DFT-LDA gives NiAs-type MoN in P63/mmc (+5.4% shear strain between [11-20] and [1-100]) an electronic DOS in a window of about ±0.2 eV centered on the Fermi energy of 0.468 states/eV per atom, a mean Fermi velocity ⟨vF⟩ of 6.896 10⁵ m/s, an E_strained − E_unstrained of 17.50 meV per atom and a shear component of the stress tensor of 10.91 GPa.
HSE03 predicts that V4CuTe8 in F-43m has a net spin moment of 0.54 Bohr magnetons per atom.